First-principles data

At the r²SCAN+rVV10 with HSE06 band edges level, Sr₂Nb₅O₉(001)/Cu₂ZnSnSe₄(100) (remark: this method failed a lab check: a barrier's change between two metals on one substrate) shows a barrier height Φ_Bn of 0.253 eV and a barrier height Φ_Bp of 0.510 eV.
At the r²SCAN+rVV10 with HSE06 band edges level, LaZn(110)/CdZnTe₂(100) [zincblende (110)], fit 3 (remark: this method failed a lab check: a barrier's change between two metals on one substrate) shows a barrier height Φ_Bn of 0.514 eV and a barrier height Φ_Bp of 1.02 eV.